Task: estimate the r²SCAN+rVV10 result for the BaSiN2(010)/ZnAs(010) interface.
Answer: work of separation 0.507 J/m², shortest distance across 3.42 Å and interface dipole -2.12 eV

Q: What does r²SCAN+rVV10 give for bilayer HgBi2S4?
A: The work of separation is 0.565 J/m², the shear stiffness is 18.6 GPa/nm and the gap between the layers' outermost nuclei is 1.98 Å.

Task: estimate the r²SCAN with HSE06 band edges result for a CoSi2/Ge(111) Schottky junction.
Answer: electron barrier 0.706 eV and hole barrier -0.0534 eV

Task: estimate the r²SCAN+rVV10 with HSE06 band edges result for Pm-3m KMgH3(100) on F-43m ZnSe(100), fit 2.
Answer: valence offset (film less substrate) 0.0233 eV and conduction offset (film less substrate) 1.30 eV

Q: What does r²SCAN+rVV10 give for the β-W(100)/ZnO(10-10) interface (remark: this method failed a lab check: work of separation)?
A: The work of separation is 2.90 J/m².

Task: estimate the r²SCAN+rVV10 result for the Na(110)/Ti5Se4(110) interface.
Answer: work of separation 0.710 J/m², shortest distance across 2.92 Å and contact potential -0.631 eV

Task: estimate the r²SCAN+rVV10 with HSE06 band edges result for Fm-3m PtIn2(110) on I4/mmm Ba2ZnN2(110) (remark: this method failed a lab check: a barrier's change between two metals on one substrate).
Answer: electron barrier 0.0752 eV and hole barrier 1.11 eV

Task: estimate the r²SCAN+rVV10 result for Fm-3m Al(111) on Fm-3m K2Te(111) (remark: this method failed a lab check: work of separation).
Answer: work of separation 0.341 J/m²

Task: estimate the r²SCAN+rVV10 with HSE06 band edges result for a film of Ge2Sb2Te5(0001) on tetragonal BaTiO3(110).
Answer: valence offset (film less substrate) 2.38 eV and conduction offset (film less substrate) -0.567 eV

Q: What does r2SCAN give for a film of ReSi3 on Al2O3 (remark: a learned potential made the glass; this method failed a lab check: effective work function on HfO₂)?
A: The effective work function is 4.19 eV.

Task: estimate the r²SCAN+rVV10 with HSE06 band edges result for a film of Ba2TiSi2O8(110) on CuGaS2(101).
Answer: valence offset (film less substrate) -2.94 eV and conduction offset (film less substrate) 0.743 eV

Task: estimate the r²SCAN+rVV10 result for the SrCO3(001)/Ba3V2O8(0001) interface.
Answer: work of separation 1.01 J/m², shortest distance across 2.45 Å and interface dipole -0.213 eV

Q: What does r²SCAN+rVV10 with HSE06 band edges give for SnSe/HfS3 bilayer (remark: unreliable, as it has next to no gap; this method failed a lab check: barrier for holes)?
A: The hole barrier from the lower sheet into the upper is -1.81 eV.

Task: estimate the r²SCAN+rVV10 result for Cs2GeO2Se [P-1].
Answer: volume 26.8 Å³ per atom

Task: estimate the r²SCAN+rVV10 result for the SrH2(100)/cubic ZnS(110) interface.
Answer: work of separation 1.03 J/m², shortest distance across 1.62 Å and interface dipole -1.59 eV

Task: estimate the r²SCAN+rVV10 with HSE06 band edges result for PdCoO2(01-12) on TmOI(001) (remark: this method failed a lab check: a barrier's change between two metals on one substrate; 4f levels left out).
Answer: electron barrier 2.08 eV and hole barrier 1.94 eV

Task: estimate the r²SCAN+rVV10 with HSE06 band edges result for a film of ThOS(001) on Si(100).
Answer: valence offset (film less substrate) -1.44 eV and conduction offset (film less substrate) -0.711 eV

Q: What does r2SCAN give for Nb3B4 [Immm]?
A: The net magnetic moment is 0.00 μB per atom.

Task: estimate the r²SCAN+rVV10 result for the Pd5B2(100)/AlGaN2(010) [wurtzite (10-10)] interface, coincidence cell 2.
Answer: shortest distance across 2.07 Å and interface dipole -0.805 eV

Q: What does r²SCAN+rVV10 give for P21 Te2O5(100) on P-3m1 Mg3Sb2(0001), fit 2?
A: The work of separation is 2.98 J/m², the shortest distance across is 1.99 Å and the interface dipole is 2.77 eV.

Q: What does r²SCAN+rVV10 give for the PdP2O6(010)/cubic CdSe(110) interface?
A: The shortest distance across is 2.26 Å.

Q: What does r²SCAN+rVV10 with HSE06 band edges give for Fm-3m Cu(100) on I-42d ZnSnP2(100) (remark: this method failed a lab check: a barrier's change between two metals on one substrate)?
A: The electron barrier is 1.08 eV and the hole barrier is 0.636 eV.

Task: estimate the r²SCAN+rVV10 result for the GeSe(100)/BaO(100) interface.
Answer: work of separation 0.609 J/m², shortest distance across 1.79 Å and interface dipole 1.70 eV

Q: What does r²SCAN+rVV10 with HSE06 band edges give for a film of CuGaS2(101) on GaAs(110)?
A: The valence offset (film less substrate) is -0.562 eV and the conduction offset (film less substrate) is 0.316 eV.